Calculated properties

Q: What does r2SCAN meta-GGA give for an In atom (bonded to 5 O; to 6 O without the defect; 2.34 Å from the defect) at an O vacancy (charge +2; the missing O was bonded to 3 In; nearest metals In at 2.2 Å, In at 2.3 Å, In at 2.5 Å, In at 3.4 Å and In at 3.4 Å) in amorphous In-Ga oxide (In:Ga = 2:1) (remark: such values missed their lab check, which had only other elements; a learned potential made the glass)?
A: The ¹¹⁵In quadrupolar coupling constant C_Q is 79 MHz and the η<sub>Q</sub> is 0.64.

Task: estimate the HSE06 on r2SCAN geometries result for an In atom (bonded to 6 O at 2.08 to 2.48 Å) in amorphous ternary oxide containing indium and gallium in a mole ratio of 3 to 1 (defect-free, melt-quenched sample 7) (remark: such values missed their lab check, which had only other elements; a learned potential made the glass).
Answer: ¹¹⁵In quadrupolar coupling constant C_Q 282 MHz

Task: estimate the HSE06 on r2SCAN geometries result for an In atom (bonded to 5 O at 2.06 to 2.23 Å) in amorphous indium gallium zinc oxide with an atomic ratio of In:Ga:Zn = 3:1:1 (defect-free, melt-quenched sample 8) (remark: such values missed their lab check, which had only other elements; a learned potential made the glass).
Answer: ¹¹⁵In quadrupolar coupling constant C_Q 239 MHz

Task: estimate the r2SCAN meta-GGA result for an In atom (bonded to 5 O at 2.09 to 2.22 Å) (the higher in coupling of 2 such) in amorphous ternary oxide containing indium and zinc in a mole ratio of 1 to 2 (defect-free, melt-quenched sample 7) (remark: such values missed their lab check, which had only other elements; a learned potential made the glass).
Answer: ¹¹⁵In quadrupolar coupling constant C_Q 198 MHz and η<sub>Q</sub> 0.72

Q: What does HSE06 on r2SCAN geometries give for an In atom (bonded to 6 O at 2.09 to 2.50 Å) in amorphous ternary oxide containing indium and zinc in a mole ratio of 5 to 1 (defect-free, melt-quenched sample 6) (remark: such values missed their lab check, which had only other elements; a learned potential made the glass)?
A: The ¹¹⁵In quadrupolar coupling constant C_Q is -256 MHz.

Q: What does HSE06 on r2SCAN geometries give for an In atom (bonded to 6 O; 3.97 Å from the defect) at an O vacancy holding one H (charge -1; as H on metal; the missing O was bonded to 3 In; nearest metals In at 1.7 Å, In at 1.9 Å, In at 2.2 Å, In at 3.3 Å and In at 3.7 Å) in a-In<sub>2</sub>O<sub>3</sub> (remark: such values missed their lab check, which had only other elements; a learned potential made the glass; the structure isn't a minimum in HSE06; it may ionize in a larger cell; metals trap two of the electrons, and in HSE06 such forms are almost never as stable as charge +1)?
A: The ¹¹⁵In quadrupolar coupling constant C_Q is 196 MHz.

Task: estimate the r2SCAN meta-GGA result for an In atom (neighbours O at 2.06, 2.07, 2.18 and 2.23 Å; H at 1.83 Å; nearest metal Zn at 3.22 Å; 1.83 Å from the defect) at an O vacancy holding one H (charge -1; as H on metal; the missing O was bonded to 3 In; nearest metals In at 1.8 Å, In at 2.0 Å, In at 3.0 Å, In at 3.5 Å and Zn at 3.5 Å) in amorphous ternary oxide containing indium and zinc in a mole ratio of 2 to 1 (remark: such values missed their lab check, which had only other elements; a learned potential made the glass; it may ionize in a larger cell; metals trap two of the electrons, and in HSE06 such forms are almost never as stable as charge +1; includes a lasting rearrangement of the glass).
Answer: ¹¹⁵In quadrupolar coupling constant C_Q -170 MHz and η<sub>Q</sub> 0.37

Task: estimate the HSE06 on r2SCAN geometries result for an In atom (bonded to 5 O at 2.08 to 2.27 Å) in amorphous indium gallium zinc oxide with an atomic ratio of In:Ga:Zn = 3:2:1 (defect-free, melt-quenched sample 5) (remark: such values missed their lab check, which had only other elements; a learned potential made the glass).
Answer: ¹¹⁵In quadrupolar coupling constant C_Q 300 MHz

Q: What does r2SCAN meta-GGA give for an In atom (bonded to 5 O at 2.07 to 2.18 Å) in amorphous ternary oxide containing indium and gallium in a mole ratio of 1 to 1 (defect-free, melt-quenched sample 8) (remark: such values missed their lab check, which had only other elements; a learned potential made the glass)?
A: The ¹¹⁵In quadrupolar coupling constant C_Q is 137 MHz and the η<sub>Q</sub> is 0.80.

Task: estimate the HSE06 on r2SCAN geometries result for an In atom (neighbours O at 2.04, 2.07, 2.11 and 2.21 Å; H at 1.85 Å; nearest metal Ga at 3.16 Å; 1.85 Å from the defect) at an O vacancy holding two H (charge 0; as two H on metals; the missing O was bonded to 1 In and 2 Ga; nearest metals Ga at 2.0 Å, In at 2.1 Å, Ga at 2.5 Å, In at 3.0 Å and Ga at 3.4 Å) in amorphous indium gallium zinc oxide with an atomic ratio of In:Ga:Zn = 2:3:1 (remark: such values missed their lab check, which had only other elements; a learned potential made the glass).
Answer: ¹¹⁵In quadrupolar coupling constant C_Q -218 MHz and η<sub>Q</sub> 0.48